1. Rb2Bi(IO3)5 [Aem2]: r2SCANh calculated band gap E_g 4.26 eV
2. Bi8Ga16MoS31 [P1]: r2SCANh calculated band gap E_g 1.54 eV
3. Sr₅Bi₂O₂ [P4/mmm]: py-sc-fermi, on r2SCAN's energies with HSE06's band edges base-10 logarithm of the donor concentration in solid solution (atoms/cm³) 19.9
4. Bi₂TeBr [R-3m], (0001) surface: the study of adsorption in HSE06 (starting from r2SCAN+rVV10's structures) E_ads of CO (HSE06) 0.00 eV
5. TiTaSi [Fddd], interstitial Ni: r²SCAN interstitial nickel binding energy -2.08 eV, volume occupied by a single inserted Ni atom 11.8 Å3, difference in total cell magnetic moment (with minus without one interstitial Ni atom) 0.00 Bohr magnetons
6. Li₂Ti₄O₉ [P-3c1], (0001) surface: r²SCAN surface energy 1.10 J/m2
7. cubic strontium molybdate(IV) [Pm-3m]: r²SCAN volume 12.7 Å^3/atom
8. iron(II) perrhenate [C2/m]: r²SCAN (remark: the magnetic order is undecided) magnetic moment per atom 0.36 μ_B/atom